RhNiPt2Al4 (space group #44) (ε_[010] = -2.4%, uniaxial) was studied in r²SCAN, where its volume per atom equals 13 Å3/atom. Within r²SCAN, ZnTi2O4 (space group #63) is found to have a volume per atom of 10 Å3/atom. Ta3MoN2 (space group P3m1) (+3% biaxial strain in the (0001) plane) was studied in GGA-PBEsol, where its volume per atom equals 13 Å3/atom. Within SevenNet-0 (machine-learned potential), SrCaAg2F8 (space group #97) is found to have a volume per atom of 15 Å3/atom. Au2SnBi (space group #38) was studied in r²SCAN, where its volume per atom equals 25 Å3/atom. Ti2AlC MAX phase (space group #194) (ε_[1-100] = -1%, uniaxial) was studied in HSE, where its volume per atom equals 14 Å3/atom. Within GGA-PBEsol, LaHfNO2 (space group Pmma) is found to have a volume per atom of 14 Å3/atom. Y6LuGaO (space group F-43m) was studied in GGA-PBEsol, where its volume per atom equals 25 Å3/atom.